Calculated properties

Al2 C1 La1 Mn2 (P4/mmm) was studied in r2SCAN meta-GGA, where its Re ε_r at 633 nm wavelength equals -1.6 and its Im(ε) at 633 nm equals 18.

Within r2SCAN meta-GGA, Ba1 Bi4 O12 Sr3 (P1) is found to have a V/N of 15.8 Å³/atom.

Ba1 Ca1 F7 Ga1 (P2/c) was studied in r2SCAN meta-GGA, where its m_h* along a equals 21 mₑ and its hole effective mass along [010] equals 31 mₑ.

Ag1 Cu6 Ga1 (P-6m2) was studied in r2SCAN meta-GGA, where its Re ε_r at 633 nm wavelength equals -18 and its Im(ε) at 633 nm equals 9.5.